Relaxed structures from a DFT study of Cu on Ga's site at the Ga core of the Lomer edge dislocation in GaP (F-43m)

They can include metastable forms and reference structures, such as a clean host or a free molecule. Learned potentials proposed many of the starting structures, and made any amorphous part.

The defect in the dipole's cell (CuGa279P280), relaxed in r2SCAN:
560
Lattice="19.1433 -19.3605 -1.9294 19.1434 19.3605 1.9258 0 0 15.4207" pbc="T T T"
Ga 19.168 -17.304 -0.004
P 17.364 -15.868 -0.002
P 21.181 -15.92 -0.003
Ga 19.653 -11.774 -0.003
Ga 23.488 -11.803 -0.002
Ga 15.906 -11.674 -0.001
Ga 12.142 -11.511 -0.001
P 21.587 -10.385 -0.001
P 25.486 -10.449 -0.001
P 10.202 -10.259 0
P 14.073 -10.263 0.001
P 17.815 -10.335 -0.001
Ga 8.277 -6.43 0.006
Ga 12.102 -6.419 0
Ga 15.866 -6.312 -0.001
Ga 19.587 -6.221 -0.001
Ga 23.445 -6.206 -0.002
Ga 27.376 -6.119 -0.002
Ga 31.325 -6.115 -0.003
P 10.189 -5.162 0.001
P 6.439 -5.058 0.023
P 13.94 -5.027 0.009
P 17.647 -4.838 0.002
P 21.46 -4.824 -0.001
P 25.348 -4.766 -0.002
P 33.348 -4.763 -0.003
P 29.349 -4.649 -0.002
Ga 8.957 -1.154 0.027
Ga 11.374 -1.133 0.048
Ga 5.272 -0.851 -0.047
Ga 15.078 -0.777 0.009
Ga 1.472 -0.716 -0.01
Ga 18.937 -0.709 0.001
Ga 22.823 -0.667 -0.001
Ga 35.878 -0.666 -0.005
Ga 26.777 -0.573 -0.002
Ga 31.924 -0.572 -0.003
P 18.785 -18.646 1.927
Ga 21.393 -14.557 1.926
Ga 17.582 -14.51 1.927
P 23.401 -13.198 1.926
P 19.54 -13.138 1.926
P 15.833 -12.995 1.928
Ga 10.201 -8.973 1.93
Ga 14.06 -8.969 1.927
Ga 17.817 -8.996 1.927
Ga 21.593 -8.997 1.926
Ga 25.48 -9.019 1.926
Ga 29.349 -9.02 1.925
P 8.269 -7.715 1.933
P 12.131 -7.705 1.928
P 15.937 -7.623 1.928
P 19.681 -7.587 1.927
P 23.523 -7.608 1.926
P 27.412 -7.554 1.926
Ga 10.187 -3.876 1.929
Ga 6.545 -3.722 1.929
Ga 13.825 -3.704 1.931
Ga 17.456 -3.478 1.928
Ga 21.278 -3.449 1.926
Ga 25.218 -3.368 1.926
Ga 33.483 -3.366 1.925
Ga 29.353 -3.218 1.925
P 8.428 -2.433 1.929
P 11.945 -2.423 1.931
P 4.897 -2.133 1.929
P 15.484 -2.121 1.929
P 19.274 -2.06 1.927
P 23.135 -2.029 1.926
P 35.557 -2.029 1.924
P 27.146 -1.924 1.926
P 31.549 -1.924 1.925
Ga 7.832 1.829 1.923
Ga 12.531 1.86 1.938
Ga 3.876 2.001 1.918
Ga 16.516 2.023 1.929
Ga 20.38 2.063 1.927
Ga 24.167 2.12 1.926
Ga 34.527 2.118 1.924
Ga 27.697 2.575 1.925
Ga 30.998 2.574 1.925
P 10.203 3.001 1.928
P 5.979 3.338 1.926
P 14.414 3.34 1.928
P 18.364 3.444 1.926
P 22.185 3.493 1.926
P 25.752 3.77 1.925
P 32.942 3.769 1.925
P 29.347 4.12 1.925
Ga 8.266 7.427 1.929
Ga 12.147 7.439 1.932
Ga 16.061 7.565 1.927
Ga 19.895 7.591 1.926
Ga 23.641 7.689 1.926
Ga 27.404 7.851 1.926
P 10.204 8.896 1.929
P 14.067 8.919 1.928
P 17.961 8.976 1.925
P 21.731 9.023 1.925
P 25.474 9.096 1.927
Ga 23.657 13.037 1.936
Ga 19.964 13.144 1.926
Ga 16.114 13.164 1.926
P 18.091 14.541 1.923
P 21.891 14.523 1.92
Ga 19.168 -17.305 3.857
P 17.364 -15.868 3.854
P 21.181 -15.92 3.855
Ga 19.653 -11.774 3.855
Ga 23.488 -11.804 3.854
Ga 15.904 -11.671 3.855
Ga 12.145 -11.514 3.855
P 21.587 -10.385 3.853
P 25.486 -10.449 3.852
P 10.205 -10.265 3.855
P 14.072 -10.261 3.855
P 17.815 -10.335 3.854
Ga 8.281 -6.418 3.855
Ga 12.106 -6.412 3.854
Ga 15.861 -6.305 3.854
Ga 19.585 -6.219 3.854
Ga 23.444 -6.205 3.854
Ga 27.376 -6.119 3.853
Ga 31.324 -6.116 3.853
P 10.194 -5.16 3.855
P 6.448 -5.03 3.855
P 13.941 -5.019 3.855
P 17.647 -4.836 3.854
P 21.46 -4.824 3.854
P 25.348 -4.766 3.853
P 33.346 -4.764 3.853
P 29.348 -4.649 3.853
Ga 8.968 -1.186 3.855
Ga 11.391 -1.174 3.855
Ga 5.298 -0.804 3.855
Ga 15.072 -0.776 3.854
Ga 1.463 -0.719 3.856
Ga 18.935 -0.709 3.854
Ga 22.823 -0.667 3.854
Ga 35.872 -0.668 3.853
Ga 26.776 -0.573 3.853
Ga 31.921 -0.573 3.853
P 7.404 0.518 3.855
P 12.97 0.525 3.854
P 3.509 0.668 3.856
P 16.882 0.672 3.854
P 20.76 0.716 3.854
P 24.649 0.787 3.854
P 34.044 0.787 3.852
P 28.226 1.295 3.853
P 30.467 1.295 3.853
Ga 10.203 4.467 3.855
Ga 6.145 4.716 3.855
Ga 14.254 4.729 3.854
Ga 18.153 4.812 3.853
Ga 21.967 4.853 3.854
Ga 25.653 5.091 3.853
Ga 33.041 5.09 3.852
Ga 29.347 5.366 3.853
P 8.242 5.979 3.855
P 12.163 5.987 3.855
P 16.145 6.165 3.854
P 20.007 6.22 3.853
P 23.715 6.363 3.853
P 27.413 6.569 3.853
P 31.281 6.568 3.852
Ga 14.076 10.352 3.854
Ga 17.955 10.365 3.854
Ga 21.72 10.357 3.857
Ga 25.479 10.388 3.855
P 23.597 11.722 3.86
P 12.139 11.808 3.854
P 16.028 11.757 3.853
P 19.86 11.769 3.853
Ga 18.274 15.912 3.853
Ga 22.08 15.867 3.853
P 20.269 17.298 3.851
P 18.789 -18.646 5.784
Ga 21.396 -14.562 5.79
Ga 17.585 -14.511 5.784
P 23.401 -13.197 5.78
P 19.543 -13.141 5.782
P 15.835 -12.997 5.782
Ga 10.201 -8.973 5.779
Ga 14.06 -8.968 5.782
Ga 17.818 -8.997 5.782
Ga 21.594 -8.998 5.782
Ga 25.481 -9.021 5.781
Ga 29.349 -9.021 5.78
P 8.269 -7.715 5.777
P 12.131 -7.705 5.781
P 15.938 -7.623 5.78
P 19.683 -7.588 5.781
P 23.524 -7.609 5.781
P 27.412 -7.555 5.781
Ga 10.187 -3.876 5.78
Ga 6.546 -3.722 5.781
Ga 13.825 -3.704 5.778
Ga 17.456 -3.478 5.78
Ga 21.278 -3.449 5.781
Ga 25.218 -3.368 5.781
Ga 33.482 -3.366 5.781
Ga 29.353 -3.218 5.781
P 8.428 -2.433 5.78
P 11.945 -2.423 5.779
P 4.897 -2.133 5.782
P 15.484 -2.121 5.779
P 19.274 -2.06 5.781
P 23.135 -2.029 5.781
P 35.557 -2.029 5.781
P 27.146 -1.924 5.781
P 31.549 -1.924 5.781
Ga 7.832 1.829 5.787
Ga 12.531 1.86 5.771
Ga 3.876 2.001 5.793
Ga 16.516 2.024 5.779
Ga 20.38 2.063 5.781
Ga 24.167 2.12 5.781
Ga 34.527 2.118 5.781
Ga 27.696 2.575 5.781
Ga 30.998 2.574 5.781
P 10.203 3.001 5.782
P 5.979 3.338 5.784
P 14.414 3.34 5.781
P 18.364 3.444 5.782
P 22.185 3.493 5.782
P 25.752 3.77 5.781
P 32.941 3.77 5.781
P 29.347 4.12 5.781
Ga 8.266 7.427 5.781
Ga 12.147 7.439 5.777
Ga 16.059 7.564 5.781
Ga 19.891 7.586 5.781
Ga 23.641 7.688 5.781
Ga 27.406 7.849 5.781
P 10.204 8.896 5.781
P 14.066 8.919 5.78
P 17.959 8.974 5.782
P 21.727 9.015 5.781
P 25.475 9.094 5.781
Ga 23.671 13.046 5.781
Ga 19.956 13.135 5.782
Ga 16.109 13.16 5.782
P 18.086 14.537 5.782
P 21.887 14.513 5.782
Ga 19.181 -17.304 7.717
P 17.371 -15.871 7.71
P 21.198 -15.932 7.711
Ga 19.654 -11.775 7.71
Ga 23.491 -11.808 7.711
Ga 15.906 -11.674 7.709
Ga 12.142 -11.511 7.71
P 25.488 -10.452 7.709
P 21.589 -10.387 7.709
P 10.203 -10.259 7.71
P 14.073 -10.264 7.707
P 17.816 -10.336 7.709
Ga 8.278 -6.43 7.704
Ga 12.102 -6.419 7.709
Ga 15.866 -6.312 7.709
Ga 19.587 -6.222 7.708
Ga 23.445 -6.206 7.709
Ga 27.377 -6.119 7.708
Ga 31.325 -6.116 7.708
P 10.189 -5.162 7.708
P 6.439 -5.058 7.686
P 13.941 -5.028 7.7
P 17.647 -4.838 7.706
P 21.46 -4.824 7.708
P 25.348 -4.766 7.708
P 33.348 -4.763 7.709
P 29.349 -4.649 7.708
Ga 8.957 -1.154 7.683
Ga 11.374 -1.133 7.662
Ga 15.078 -0.777 7.699
Ga 1.472 -0.716 7.721
Ga 18.937 -0.709 7.707
Ga 22.823 -0.667 7.709
Ga 35.878 -0.666 7.71
Ga 26.777 -0.573 7.709
Ga 31.923 -0.572 7.709
P 7.385 0.526 7.718
P 12.977 0.532 7.701
P 3.515 0.664 7.719
P 16.883 0.674 7.708
P 20.76 0.716 7.709
P 24.649 0.787 7.709
P 34.046 0.786 7.708
P 28.227 1.295 7.708
P 30.468 1.294 7.709
Ga 10.215 4.489 7.693
Ga 6.146 4.718 7.716
Ga 14.255 4.731 7.705
Ga 18.153 4.813 7.709
Ga 21.967 4.854 7.709
Ga 25.653 5.091 7.709
Ga 33.042 5.089 7.709
Ga 29.348 5.366 7.709
P 8.244 5.984 7.706
P 12.17 5.997 7.704
P 16.147 6.166 7.71
P 20.008 6.221 7.711
P 23.716 6.363 7.709
P 27.413 6.569 7.709
P 31.282 6.568 7.709
Ga 14.074 10.35 7.709
Ga 17.954 10.365 7.71
Ga 21.72 10.357 7.706
Ga 25.479 10.388 7.707
P 23.597 11.722 7.702
P 12.139 11.808 7.71
P 16.027 11.756 7.711
P 19.86 11.768 7.711
Ga 18.274 15.912 7.711
Ga 22.08 15.867 7.71
P 20.269 17.297 7.712
Ga 5.273 -0.851 7.758
P 18.824 -18.659 9.637
Ga 21.396 -14.566 9.636
Ga 17.586 -14.511 9.637
P 23.407 -13.205 9.636
P 19.545 -13.142 9.636
P 15.836 -12.997 9.637
Ga 10.196 -8.972 9.638
Ga 14.064 -8.975 9.635
Ga 17.819 -8.998 9.637
Ga 21.595 -8.999 9.636
Ga 25.482 -9.021 9.636
Ga 29.351 -9.021 9.636
P 8.263 -7.713 9.635
P 12.134 -7.713 9.633
P 15.939 -7.625 9.637
P 19.683 -7.589 9.636
P 23.525 -7.609 9.636
P 27.413 -7.556 9.636
Ga 6.476 -3.735 9.598
Ga 13.847 -3.735 9.629
Ga 17.46 -3.486 9.634
Ga 21.278 -3.451 9.636
Ga 25.218 -3.369 9.636
Ga 33.49 -3.363 9.637
Ga 29.355 -3.217 9.636
P 8.411 -2.481 9.568
P 11.92 -2.463 9.562
P 15.48 -2.125 9.628
P 19.271 -2.061 9.635
P 23.134 -2.03 9.636
P 35.567 -2.028 9.637
P 27.147 -1.925 9.636
P 31.553 -1.924 9.636
Ga 7.893 1.865 9.611
Ga 12.513 1.882 9.594
Ga 16.513 2.027 9.629
Ga 20.38 2.063 9.636
Ga 24.168 2.12 9.637
Ga 34.533 2.118 9.637
Ga 27.698 2.575 9.636
Ga 31 2.574 9.636
P 10.223 3.035 9.62
P 5.996 3.336 9.633
P 14.409 3.342 9.636
P 18.363 3.445 9.637
P 22.185 3.493 9.637
P 25.753 3.769 9.637
P 32.945 3.768 9.636
P 29.348 4.12 9.636
Ga 8.27 7.425 9.637
Ga 12.147 7.439 9.635
Ga 16.061 7.565 9.638
Ga 19.895 7.591 9.638
Ga 23.641 7.689 9.636
Ga 27.405 7.851 9.636
P 10.205 8.897 9.637
P 14.067 8.918 9.637
P 17.961 8.976 9.639
P 21.731 9.023 9.638
P 25.474 9.096 9.635
Ga 23.657 13.037 9.626
Ga 19.964 13.144 9.637
Ga 16.113 13.163 9.639
P 18.09 14.541 9.641
P 21.891 14.523 9.643
Ga 10.164 -3.925 9.663
P 4.926 -2.079 9.726
Ga 3.89 1.967 9.687
Ga 19.181 -17.304 11.557
P 17.371 -15.871 11.563
P 21.198 -15.931 11.562
Ga 19.655 -11.775 11.563
Ga 23.491 -11.808 11.561
Ga 15.906 -11.674 11.564
Ga 12.142 -11.511 11.565
P 25.488 -10.452 11.564
P 21.589 -10.387 11.563
P 10.202 -10.261 11.565
P 14.073 -10.263 11.565
P 17.816 -10.337 11.564
Ga 8.25 -6.43 11.565
Ga 12.118 -6.439 11.565
Ga 15.868 -6.313 11.565
Ga 19.588 -6.223 11.564
Ga 23.446 -6.207 11.563
Ga 27.378 -6.119 11.564
Ga 31.327 -6.115 11.564
P 10.192 -5.203 11.565
P 6.448 -5.013 11.565
P 13.94 -5.026 11.565
P 17.647 -4.838 11.564
P 21.46 -4.824 11.564
P 25.349 -4.766 11.563
P 33.351 -4.763 11.563
P 29.35 -4.649 11.563
Ga 8.22 -1.399 11.565
Ga 11.899 -1.396 11.565
Cu 5.496 -0.759 11.566
Ga 15.132 -0.796 11.565
Ga 1.564 -0.68 11.566
Ga 18.945 -0.714 11.564
Ga 22.824 -0.668 11.564
Ga 35.899 -0.662 11.563
Ga 26.777 -0.573 11.564
Ga 31.93 -0.571 11.563
P 3.663 0.576 11.566
P 12.977 0.592 11.565
P 7.412 0.668 11.565
P 16.894 0.687 11.565
P 20.762 0.718 11.564
P 24.649 0.787 11.564
P 34.057 0.783 11.563
P 28.229 1.294 11.564
P 30.471 1.294 11.563
Ga 10.217 4.486 11.565
Ga 6.157 4.708 11.566
Ga 14.253 4.732 11.565
Ga 18.154 4.814 11.565
Ga 21.968 4.854 11.564
Ga 25.653 5.092 11.564
Ga 33.042 5.09 11.563
Ga 29.347 5.366 11.563
P 8.249 5.983 11.565
P 12.17 5.996 11.565
P 16.146 6.165 11.565
P 20.008 6.222 11.565
P 23.716 6.365 11.564
P 27.413 6.57 11.564
P 31.282 6.569 11.563
Ga 14.076 10.351 11.565
Ga 17.96 10.371 11.566
Ga 21.726 10.367 11.565
Ga 25.473 10.39 11.562
P 23.601 11.737 11.566
P 12.14 11.808 11.565
P 16.029 11.758 11.566
P 19.865 11.777 11.568
Ga 18.296 15.924 11.568
Ga 22.143 15.914 11.556
P 20.292 17.303 11.576
P 4.926 -2.079 13.405
Ga 3.89 1.967 13.444
P 18.789 -18.646 13.489
Ga 21.396 -14.562 13.483
Ga 17.584 -14.511 13.489
P 23.401 -13.197 13.492
P 19.543 -13.141 13.491
P 15.835 -12.997 13.492
Ga 10.196 -8.972 13.492
Ga 14.064 -8.975 13.494
Ga 17.819 -8.998 13.491
Ga 21.594 -8.999 13.49
Ga 25.482 -9.021 13.491
Ga 29.35 -9.021 13.492
P 8.263 -7.713 13.495
P 12.134 -7.713 13.497
P 15.938 -7.625 13.493
P 19.683 -7.589 13.492
P 23.524 -7.609 13.491
P 27.413 -7.555 13.491
Ga 10.164 -3.925 13.468
Ga 6.476 -3.735 13.532
Ga 13.846 -3.735 13.5
Ga 17.46 -3.486 13.495
Ga 21.278 -3.451 13.492
Ga 25.218 -3.369 13.491
Ga 33.49 -3.363 13.49
Ga 29.355 -3.217 13.491
P 15.48 -2.125 13.501
P 19.271 -2.061 13.493
P 23.134 -2.03 13.492
P 35.567 -2.028 13.488
P 27.146 -1.925 13.491
P 31.553 -1.924 13.49
Ga 7.892 1.864 13.519
Ga 12.513 1.882 13.536
Ga 16.514 2.027 13.501
Ga 20.38 2.063 13.493
Ga 24.168 2.12 13.492
Ga 34.533 2.119 13.489
Ga 27.698 2.575 13.49
Ga 31 2.575 13.491
P 10.223 3.034 13.51
P 5.996 3.336 13.498
P 14.41 3.342 13.494
P 18.364 3.445 13.492
P 22.185 3.493 13.492
P 25.753 3.77 13.491
P 32.944 3.768 13.49
P 29.348 4.12 13.491
Ga 8.27 7.425 13.494
Ga 12.147 7.439 13.496
Ga 16.061 7.565 13.493
Ga 19.895 7.592 13.492
Ga 23.641 7.69 13.491
Ga 27.403 7.851 13.491
P 10.205 8.896 13.494
P 14.067 8.918 13.493
P 17.961 8.976 13.492
P 21.731 9.024 13.492
P 25.473 9.098 13.491
Ga 23.669 13.064 13.492
Ga 16.118 13.165 13.493
Ga 19.98 13.158 13.492
P 18.096 14.543 13.492
P 21.902 14.546 13.492
P 8.411 -2.481 13.562
P 11.919 -2.462 13.568
P 7.385 0.526 15.413
P 12.977 0.532 15.429
P 3.515 0.665 15.413
P 16.883 0.673 15.421
P 20.76 0.716 15.419
P 24.649 0.787 15.419
P 34.046 0.786 15.417
P 28.227 1.295 15.418
P 30.468 1.294 15.418
Ga 10.215 4.489 15.437
Ga 6.146 4.718 15.415
Ga 14.256 4.731 15.425
Ga 18.154 4.814 15.421
Ga 21.968 4.854 15.42
Ga 25.653 5.092 15.419
Ga 33.042 5.09 15.417
Ga 29.347 5.366 15.418
P 8.244 5.984 15.424
P 12.17 5.997 15.426
P 16.147 6.166 15.42
P 20.009 6.222 15.419
P 23.716 6.365 15.419
P 27.413 6.57 15.419
P 31.282 6.569 15.418
Ga 14.076 10.351 15.421
Ga 17.96 10.371 15.419
Ga 21.726 10.367 15.418
Ga 25.473 10.39 15.421
P 23.601 11.736 15.417
P 12.14 11.808 15.421
P 16.029 11.758 15.419
P 19.865 11.777 15.416
Ga 18.297 15.924 15.417
Ga 22.143 15.914 15.428
P 20.293 17.303 15.408
